Computed values

We ran r2SCAN+rVV10 on LaAsTe (space group Pnma) (remark: without LO-TO splitting) and found that its highest zone-center phonon is 218 cm⁻¹.
When stannite Cu2ZnSiSe4 is calculated with r2SCAN (remark: without LO-TO splitting), the highest zone-center phonon is 403 cm⁻¹.
When MnSiN2 (space group Pna21) is calculated with r2SCAN (remark: without LO-TO splitting), the highest zone-center phonon is 944 cm⁻¹.
We ran r2SCAN on aluminate sodalite Sr4Al6WO16 (space group I-43m) (remark: has imaginary modes; without LO-TO splitting) and found that its highest zone-center phonon is 997 cm⁻¹.